Simulation summary

a constant relaxation time in r2SCAN with spin-orbit coupling gives SrBeAsH (P4/nmm) a Seebeck coefficient at 600 K and an electron concentration of 10²⁰ cm⁻³ in the constant relaxation time approximation of -176 uV/K and a Seebeck coefficient at 600 K and a hole concentration of 10²⁰ cm⁻³ in the constant relaxation time approximation of 244 uV/K.

Boltzmann transport at a constant relaxation time (r2SCAN's bands fitted to HSE06's, with spin-orbit coupling) predicts that the copper scandium telluride CuScTe2 (#156) (temperature: 600, bands: hse06, doping: 20) has a Seebeck coefficient at 600 K and an electron concentration of 10²⁰ cm⁻³ in the constant relaxation time approximation of -296 uV/K, an n-type conductivity mass at 600 K and a doping level of 10²⁰ cm⁻³ of 0.71 m0, a complexity factor (n-type, 10²⁰ carriers/cm³, 600 K) of 5.7, a maximum n-type power factor at 600 K (τ = 10 fs) of 62.5 μW/(cm K²), a maximum n-type power factor along the best axis at 600 K (τ = 10 fs) of 92.7 μW/(cm K²) and an n-type PF_best/PF_worst at 600 K and the optimal doping for the best axis of 18.2.

a constant relaxation time in r2SCAN with spin-orbit coupling gives UO2Br2 (I4/mmm) (temperature: 600, doping: 20) a Seebeck coefficient at 600 K and an electron concentration of 10²⁰ cm⁻³ in the constant relaxation time approximation of -353 uV/K and a Seebeck coefficient at 600 K and a hole concentration of 10²⁰ cm⁻³ in the constant relaxation time approximation of 216 uV/K.

Boltzmann transport at a constant relaxation time (r2SCAN's bands fitted to HSE06's, with spin-orbit coupling) predicts that the strontium palladium hydride Sr2PdH4 (#139) (temperature: 600, bands: hse06, doping: 20) has a Seebeck coefficient at 600 K and an electron concentration of 10²⁰ cm⁻³ in the constant relaxation time approximation of -280 uV/K, an n-type conductivity mass at 600 K and a doping level of 10²⁰ cm⁻³ of 0.46 m0, a complexity factor (n-type, 10²⁰ carriers/cm³, 600 K) of 9.2, a maximum n-type power factor at 600 K (τ = 10 fs) of 63.0 μW/(cm K²), a maximum n-type power factor along the best axis at 600 K (τ = 10 fs) of 94.3 μW/(cm K²) and an n-type PF_best/PF_worst at 600 K and the optimal doping for the best axis of 168.8.

Boltzmann transport at a constant relaxation time (r2SCAN's bands fitted to HSE06's, with spin-orbit coupling) predicts that LiH (P63/mmc) (temperature: 600, bands: hse06, doping: 20) has a Seebeck coefficient at 600 K and an electron concentration of 10²⁰ cm⁻³ in the constant relaxation time approximation of -230 uV/K, an n-type conductivity mass at 600 K and a doping level of 10²⁰ cm⁻³ of 0.59 m0, a complexity factor (n-type, 10²⁰ carriers/cm³, 600 K) of 3.4, a maximum n-type power factor at 600 K (τ = 10 fs) of 31.1 μW/(cm K²), a maximum n-type power factor along the best axis at 600 K (τ = 10 fs) of 36.2 μW/(cm K²) and an n-type PF_best/PF_worst at 600 K and the optimal doping for the best axis of 1.7.